DFT results

Calculations on the reaction Ru(tmm)(CO)3 → Ru(tmm)(CO)2* + CO* (Ru(tmm)(CO)3 = tricarbonyl(trimethylenemethane)ruthenium) at a full inhibitor layer of aniline (bound by aniline → C6H6N* + ½ H2; 2.0 per nm²), less one molecule per cell, on bare Co(0001) (1.47 nm² cell, gas at 10 Pa) with transition-state theory on rev-vdW-DF2//r2SCAN+rVV10 (remark: not checked against measurements; from a constrained structure, not a true saddle; with estimated vibrations) yield a log10 of the reaction probability per collision (250 °C) of 0.0.

Calculations on an O atom (bonded to 1 In and 3 Zn at 1.91 to 2.22 Å) in a-In-Zn-O (cation ratio In:Zn = 2:1) (defect-free, quenched sample 1) with r²SCAN (remark: such values missed their lab check; a learned potential made the glass) yield a quadrupole coupling C_Q of ¹⁷O of 2.89 MHz and a field-gradient asymmetry η of 0.36.

Calculations on the Σ97 (940)[001] symmetric tilt grain boundary in fcc Al with PBEsol (remark: not checked against measurements) yield a work of separation of 1.80 J/m².

Calculations on the reaction SiH2Cl2* → SiHCl2* + H* on Si-terminated C49-TiSi2(021) (axes a < c < b) with optB88-vdW//rev-vdW-DF2 (remark: not checked against measurements) yield a reaction energy (each species adsorbed separately) of -0.89 eV.

With r2SCAN+rVV10, we obtain for a surface Mo atom (bonded to 10 Mo, and to N of the adsorbate; level with the adsorbate-free surface's top heavy atom) beside intact adsorbed trisilylamine on clean Mo(110) (coverage 0.89 per nm²) (remark: partly dissociated, with a bond stretched by over 18%; at best metastable, as a reacted form is lower) a shortest bond length Mo-Mo of 2.64 Å, a longest bond length Mo-Mo of 3.11 Å and a bond length Mo-N (to the adsorbate) of 2.27 Å.

With scalar-relativistic PBE0, we obtain for a pair of neutral B and Se atoms in vacuum (lowest electronic state found, relative to the separate atoms) (remark: not checked against measurements) an interaction energy (0.35 Å apart) of 1016.6 eV, an interaction energy (0.4 Å apart) of 726.3 eV, an interaction energy (0.45 Å apart) of 521.8 eV, an interaction energy (0.5 Å apart) of 380.9 eV, an interaction energy (0.6 Å apart) of 214.9 eV and an interaction energy (0.7 Å apart) of 129.8 eV.

With r²SCAN, we obtain for HfO2 in the polar orthorhombic Pca2_1 structure doped with Si at 3.12% of cation sites and containing uncompensated O vacancies at 3.12% of O sites (stress-free, one quasi-random Hf31SiO62 cell, uniform polarization reversal with the polar and spacer layers swapping roles) (remark: not checked against measurements) a switching barrier of 66.1 meV per formula unit, an energy of the reversed state relative to the start, with the dopants left in place of 34.2 meV per formula unit and a spontaneous polarization (half the charge switched along c) of 47.3 μC/cm².

Calculations on a free-standing (101) slab of monoclinic (P21/c) ZrO2 with 12 cation layers (bare) with PBEsol on r2SCAN+rVV10 geometries (remark: not checked against measurements) yield a surface energy (mean of both faces) of 1.6 J/m2, an energy relative to the bulk monoclinic (P21/c) phase of 348.1 meV per cation and a magnitude of the difference between its faces' vacuum levels of 0.01 eV.

Calculations on an ordered monolayer of the alcohol C12H26O (R-OH → RO* + H*, R = dodecyl, H* on a surface anion) on bare (0001)-oriented α-Al2O3 substrate (3.41 molecules per nm², 2 per cell) with rev-vdW-DF2 (remark: this kind of calculation missed its lab check; such changes were mostly too negative) yield a change in work function on coating (the step in the vacuum level, with no band bending) of 1.02 eV.

Calculations on dissociative ionization of gaseous Re(OH) to Re + OH⁺ + 2 e⁻ by electron impact with CCSD(T)//ωB97X-D3(BJ) (remark: not checked against measurements; includes a large, rough spin-orbit shift) yield a thermochemical threshold energy at 0 K of 16.34 eV.

Calculations on the aqueous cleavage of the Si-O bond of Si(CH2NH2)(OH)2-OSiH3 (a cluster model of a low-k film or a silane's monolayer) by water (helped by H3PO4) (3 further explicit waters, etchant at 1 mol/L, associative path) with ωB97M-V/SMD//B3LYP-D4 (remark: this method missed its lab check) yield a Gibbs energy of the reactant complex relative to the separated reactants (25 °C) of -50.5 kJ/mol, a Gibbs energy of the first transition state relative to the separated reactants (Si-O forms, 25 °C) of -15.2 kJ/mol, a Gibbs energy of the first intermediate relative to the separated reactants (adduct, 25 °C) of -16.1 kJ/mol, a Gibbs energy of the second transition state relative to the separated reactants (H transfer, 25 °C) of -0.1 kJ/mol, a Gibbs energy of the second intermediate relative to the separated reactants (adduct, 25 °C) of -4.2 kJ/mol and a Gibbs energy of the third transition state relative to the separated reactants (Si-O breaks and H transfer, 25 °C) of -0.7 kJ/mol.

With scalar-relativistic r2SCAN, we obtain for a pair of neutral Ga and Zr atoms in vacuum (lowest electronic state found, the interaction energy over the bare nuclei's repulsion) (remark: not checked against measurements) a screening function (0.3 Å apart) of 0.134, a screening function (0.35 Å apart) of 0.105, a screening function (0.4 Å apart) of 0.0834, a screening function (0.45 Å apart) of 0.0669, a screening function (0.5 Å apart) of 0.0547 and a screening function (0.6 Å apart) of 0.0359.

Calculations on NiAl (110) surface, bare before adsorption, with 17.3 × 10¹⁴ N atoms/cm² adsorbed (0.92 nm² cell) with r2SCAN+rVV10 (remark: a rebuilt layer, which a real surface needn't reach) yield a mean Bader charge before the modification (surface Al bonded to 4 N of the added atoms) of 1.51 e, a mean Bader charge after the modification (surface Al bonded to 4 N of the added atoms) of 2.49 e, a mean length of the intact back bonds to Ni before the modification (surface Al bonded to 4 N of the added atoms) of 2.510 Å and a mean length of the intact back bonds to Ni after the modification (surface Al bonded to 4 N of the added atoms) of 2.806 Å.

Calculations on the unimolecular gas-phase decomposition of Te(OH)2 to Te(OH) + OH with ωB97M-V//ωB97X-D3(BJ) (remark: not checked against measurements) yield a bond dissociation energy at 0 K of 2.82 eV.

Calculations on a pair of neutral Se and Hg atoms in vacuum (lowest electronic state found, spin-unrestricted) with scalar-relativistic r2SCAN yield an expectation value of S² (0.8 Å apart) of 0.00, an expectation value of S² (0.9 Å apart) of 0.00, an expectation value of S² (1 Å apart) of 0.00, an expectation value of S² (1.1 Å apart) of 0.00, an expectation value of S² (1.2 Å apart) of 0.00 and an expectation value of S² (1.3 Å apart) of 0.00.

Calculations on a ferroelectric o-phase (Pca21) Hf0.5Zr0.5O2 (111) layer between two grounded Ru (0001) contacts (6 cation planes thick, ordered alloy, hcp Ru strained to fit the film, abrupt single-domain model, polarization counted from cubic fluorite, with 1/2 N added for each outermost cation at its top interface, polarized toward the top interface, planes counted from the interface that the polarization points away from) with r2SCAN+rVV10 (remark: not checked against measurements) yield a density of states at the Fermi level in cation plane 1 of 0.077 per eV per cation, a density of states at the Fermi level in cation plane 2 of 0.0044 per eV per cation, a density of states at the Fermi level in cation plane 3 of 0.00021 per eV per cation, a density of states at the Fermi level in cation plane 4 of 0.00014 per eV per cation, a density of states at the Fermi level in cation plane 5 of 0.0029 per eV per cation and a density of states at the Fermi level in cation plane 6 of 0.059 per eV per cation.

With HSE06 on r2SCAN geometries, we obtain for an O atom (bonded to 2 In and 2 Zn; to 2 In and 1 Zn without the defect; 3.51 Å from the defect) at an O vacancy holding one H (charge +1; as H on metal; the missing O was bonded to 1 In, 1 Ga and 1 Zn; nearest metals Ga at 1.5 Å, Zn at 2.4 Å, In at 3.3 Å, Zn at 3.4 Å and Zn at 3.4 Å) in reduced-density amorphous InGaZnO4 (ρ = 5.24 g cm⁻³) (remark: such values missed their lab check; a learned potential made the glass) a quadrupole coupling C_Q of ¹⁷O of 4.01 MHz.

Calculations on the reaction Sn (adatom) + Al (top layer) → Sn (top layer) + Al (adatom) (an adatom's exchange into the top layer) on clean AlAs(110) surface (1.36 nm² cell) with r2SCAN+rVV10 yield a zero-point correction to the reaction energy of -0.01 eV.

Calculations on an extra H atom in amorphous Ru50Ta50 (in one cell, at the highest saddle of the easiest endless path, with nearby atoms Ta 1.83, Ta 1.85, Ta 1.88 Å away, without zero-point energy) with RPBE on rescaled r2SCAN geometries (remark: the same calculation in r2SCAN missed its lab check on diffusion barriers; for H in metallic glasses such barriers are mostly above the measured ones; a learned potential made the glass) yield an activation energy of permeation (per atom, from H2 gas) of 0.43 eV and an activation energy of diffusion of 0.57 eV.

Calculations on one Ar atom in Si32C16O48H32 supercell representing OSG (SiCOH) with one CH2 bridge per three oxygen bridges with transition-state theory on rev-vdW-DF2 on r2SCAN+rVV10 geometries (remark: not checked against measurements; the glass is a bond-switching model; uncertain by an order of magnitude or more; a real film may be far more permeable) yield a log10 of the permeability in mol/(m s Pa) (dilute gas, 200 °C, median over 5 cells) of -22.4 and a log10 of the permeability in mol/(m s Pa) (dilute gas, 400 °C, median over 5 cells) of -19.8.

Calculations on CH3CH2CHC* → CH3CHCHC* + H* on Ru(10-15) with optB88-vdW//rev-vdW-DF2 (remark: not checked against measurements) yield a reaction energy (each species adsorbed separately) of -0.56 eV.

Calculations on Ru interstitial in a-Ta4N (relaxed from the largest voids, mean over sites) with RPBE on r2SCAN geometries (remark: not checked against measurements; a learned potential made the glass) yield a solution energy (against bulk Ru) of -0.62 eV.

Calculations on an O atom (bonded to 3 In; 3.94 Å from the defect) at interstitial H (charge +1; as a hydroxyl; nearest metals Ga at 2.5 Å, Ga at 2.5 Å, Ga at 2.7 Å, Ga at 2.8 Å and Ga at 3.1 Å) in a-In-Ga-O (cation ratio In:Ga = 1:5) with r²SCAN (remark: such values missed their lab check; a learned potential made the glass) yield a quadrupole coupling C_Q of ¹⁷O of 5.69 MHz and a field-gradient asymmetry η of 0.42.

Calculations on a Zn atom (neighbours O at 1.89, 1.95 and 2.01 Å; H at 1.71 Å; nearest metal Zn at 2.75 Å; 1.71 Å from the defect) at an O vacancy holding two H (charge 0; as two H on metals; the missing O was bonded to 1 In and 3 Zn; nearest metals Zn at 2.0 Å, Zn at 2.1 Å, In at 2.4 Å, Zn at 2.6 Å and Zn at 2.6 Å) in a-In-Zn-O (cation ratio In:Zn = 1:5) with r2SCAN ΔSCF (remark: not checked against measurements; a learned potential made the glass) yield a core-level Zn 2p binding-energy shift (relative to its element's mean in the defect-free film) of 0.13 eV.

With r2SCAN-D4//ωB97X-D3(BJ), we obtain for the gas-phase dissociative electron attachment e⁻ + tBuF → tBu + F⁻ (parent molecule: tert-butyl fluoride) (remark: not checked against measurements) a thermochemical threshold energy at 0 K of 1.46 eV.

With r²SCAN, we obtain for polar orthorhombic (Pca21) Hf0.5Zr0.5O2 with Ti on 12.5% of the cation sites ((111) film at 0% biaxial strain, one quasi-random Hf14Zr14Ti4O64 cell, single domain, axis 1 the long one and 3 along the polarization as counted from fluorite) (remark: not checked against measurements) an elastic constant C44 of 83 GPa, an elastic constant C55 of 67 GPa and an elastic constant C66 of 114 GPa.

Calculations on the gas-phase ion-pair formation e⁻ + Mo(NtBu)2(OH)2 → Mo(NtBu)(OH)2⁻ + NtBu⁺ (rearranged) + e⁻ with B2GP-PLYP-D3(BJ)//ωB97X-D3(BJ) (remark: not checked against measurements) yield a thermochemical threshold energy at 0 K of 10.21 eV.

With LAK on r2SCAN geometries, we obtain for an In atom (bonded to 5 O at 2.06 to 2.31 Å) in a-In-Zn-O (cation ratio In:Zn = 1:1) (defect-free, quenched sample 4) (remark: such values missed their lab check, which had only other elements; a learned potential made the glass) a quadrupole coupling C_Q of ¹¹⁵In of 198 MHz.

With HSE06, we obtain for a H interstitial defect (H_{i}) in 4H-silicon carbide (net spin 1 μB at charge 0 and 0 μB at charge -1, in a metastable form at charge -1) (remark: one charge is never the lowest (negative U)) a transition level above valence band (0/-1) of 1.24 eV and a transition level below conduction band (0/-1) of 1.90 eV.

Calculations on V on Al's site paired with one Al vacancy in Al3V (I4/mmm) (D022 structure) with RPBE + transition-state theory with r2SCAN vibrations (remark: the same calculation in r2SCAN missed its lab check on diffusion in compounds; uses lower magnetic states in which it wasn't relaxed) yield a log10 of the defect's own diffusion coefficient in cm²/s at 300 °C (along c) of -12.7.

With LAK on r2SCAN geometries, we obtain for an O atom (bonded to 1 In and 2 Ga; 2.84 Å from the defect) at an O vacancy holding one H (charge +1; as H on metal; the missing O was bonded to 4 Ga; nearest metals Ga at 1.8 Å, Ga at 2.0 Å, Ga at 2.2 Å, Ga at 2.2 Å and Ga at 3.3 Å) in a-In-Ga-O (cation ratio In:Ga = 1:2) (remark: such values missed their lab check; a learned potential made the glass) a quadrupole coupling C_Q of ¹⁷O of 4.61 MHz.

With B2GP-PLYP-D3(BJ)//ωB97X-D3(BJ), we obtain for the gas-phase dissociation AlCl2(NEt2) → AlCl2 + NEt2 (remark: not checked against measurements) a bond dissociation energy at 0 K of 3.99 eV.